* triclinic C12H16O2 [P-1, No. 2]: r2SCAN+rVV10 elastic constant (C44) 6.3 GPa, elastic constant (C55) 4.8 GPa, elastic constant (C66) 9.1 GPa, elastic constant (C14) 0.4 GPa, elastic constant (C15) -0.3 GPa, elastic constant (C16) 0.1 GPa
* Ag4PbCl6 [Cm]: r2SCAN+rVV10 calculated least direct gap 1.93 eV, calculated band gap with spin-orbit coupling 1.68 eV
* monoclinic Y6SbAs2P3 [C2/m, No. 12]: DFT (r2SCAN) plasma frequency 1.74 eV, rms Fermi velocity 5.50 ×10⁵ m/s, resistivity times mean free path 93.3 ×10⁻¹⁶ Ω m², lowest plasma frequency 1.64 eV, highest plasma frequency 1.87 eV, resistivity times mean free path along best axis 77.8 ×10⁻¹⁶ Ω m²
* KCuF4 [P21/c]: DFT (r2SCAN) electrons per atom (filled shells, K 3p) 6.0, band centre from the valence band top (filled shells, K 3p) -9.79 eV, electrons per atom (filled shells, Cu 3d) 8.8, band centre from the valence band top (filled shells, Cu 3d) -2.37 eV, electrons per atom (filled shells, F 2p) 5.6, band centre from the valence band top (filled shells, F 2p) -2.38 eV
* tetragonal Na4IrO4 [I4/m, No. 87]: DFT (r2SCAN) sizes of spin moments (with spin-orbit coupling, Ir) 1.12 μB, sizes of spin moments (with spin-orbit coupling, O) 0.27 μB
* monoclinic Pd4Pt3Sn [C2/m, No. 12]: DFT (r2SCAN) elastic constant (C11) 284 GPa, elastic constant (C12) 182 GPa, elastic constant (C13) 151 GPa, elastic constant (C22) 251 GPa, elastic constant (C23) 187 GPa, elastic constant (C33) 286 GPa
* triclinic K6Be8O11 [P-1, No. 2]: DFT (r2SCAN) mean Bader charge (K) 0.83 e, mean Bader charge (Be) 1.75 e, mean Bader charge (O) -1.72 e
* monoclinic Tl3Y2ScS6 [C2/m, No. 12]: r2SCAN+rVV10 energy above hull 8 meV/atom, cohesive energy 4.89 eV/atom, density 5.74 g/cm³, formation energy with spin-orbit coupling -1.647 eV/atom
* La3Pd2CuIn3 [P-62m]: DFT (r2SCAN) bulk modulus 73 GPa
* rhombohedral calcium ruthenium trioxide [R-3, No. 148]: DFT (r2SCAN) gap slope with pressure -4.1 meV/GPa, calculated gap slope with log volume 0.59 eV, calculated least direct gap slope with log volume 0.55 eV, log moment slope with log volume 0.38, hydrostatic bulk modulus 142 GPa
* monoclinic Zr2PdPtSn2 [Pm, No. 6]: DFT (r2SCAN) electrons per atom (filled shells, Zr 4d) 2.9, band centre from the valence band top (filled shells, Zr 4d) -2.11 eV, electrons per atom (filled shells, Pd 4d) 9.2, band centre from the valence band top (filled shells, Pd 4d) -3.81 eV, electrons per atom (filled shells, Pt 5d) 8.9, band centre from the valence band top (filled shells, Pt 5d) -3.91 eV
* hexagonal Ca6InN5 [P63/mcm, No. 193]: DFT (r2SCAN) energy of formation -0.8 eV per atom